DFT results

Crystal; Symmetry; Theory; Modulus of rigidity [GPa]; Young's modulus E [GPa]; measured
BaLaTaVO6; Pc; r²SCAN+U; 74.6; 192; -
TiTa₄Fe₆Sb₅; I-4; DFT-r2SCAN; 91; 234; -
T2-MgAl₂C₂; -; DFT-r2SCAN; 101; 245; -
Re₂OsIr; P-6m2; DFT-r2SCAN; 237; 596; -
Lu3NbOs4; Im-3m; r²SCAN+rVV10; 98; 252; -
GdLu3O6; Ia-3; DFT-r2SCAN; 70; 184; -
In₅Te₆; C2/m; r²SCAN+rVV10; 23; 59; -
hexagonal antiperovskite Ba₃SbN; -; r²SCAN+rVV10; 16; 42; -
Ni₃PtZn₄; Pmmm; DFT-r2SCAN; 70; 186; -
DyCo2B2; I4/mmm; DFT-r2SCAN; 116; 280; -
Cu₂ZnO₂; P4₁2₁2; DFT-r2SCAN; 26; 73; -
K₅Fe₈S₁₀; I4/m; DFT-r2SCAN; 22; 56; -
C₁₂H₁₄BN; P1; r²SCAN+D4; 3; 8; -
Pb₂Ni₃O₈; C2/m; r²SCAN+U; 31; 80; -
CaLaZnNbN4; I-4; DFT-r2SCAN; 28; 76; -
SrMg₂As₂; P-3m1; r²SCAN+rVV10; 41; 97; -
ZnGeO₃ ilmenite; -; DFT-r2SCAN; 63; 170; -
NaLi2Ga; Fm-3m; DFT-r2SCAN; 13; 33; -
BiScO₃; R3c; DFT-r2SCAN; 42; 109; -
LiGeAsO₅; C2/m; DFT-r2SCAN; 44; 111; -
Cu₁₃Mg₆Co₄Sb₃O₂₆; R3; r²SCAN+U; 56; 147; -
YTh₅N₄; P-3m1; DFT-r2SCAN; 48; 125; -
Sm3Cu2O6; I4/mmm; DFT-r2SCAN; 50; 136; -
Zr₅CoSb₃; P6₃/mcm; DFT-PBEsol; 70; 177; -
Ti₂TaWC₄; P2/m; DFT-r2SCAN; 222; 537; -
RbMgBO₃; P2₁3; DFT-r2SCAN; 27; 71; -
Mo16S31; R3m; r²SCAN+rVV10; 38; 93; -
PbMoO4; P21/c; r²SCAN+U; 24; 60; PbMoO4 (I41/a): shear modulus 25.05 GPa (298 K, Hill average from single-crystal elastic constants, ultrasonic pulse), Young's modulus 66 GPa
CaMg2WN4; Pmn21; DFT-r2SCAN; 50; 132; -
ZnNi(BO₃)₂; R-3; DFT-r2SCAN; 91; 233; -
CuTaO₃; C2/m; r²SCAN+U; 31; 80; -
Tl₄HgZn₅Te₈; C2; DFT-r2SCAN; 17; 43; -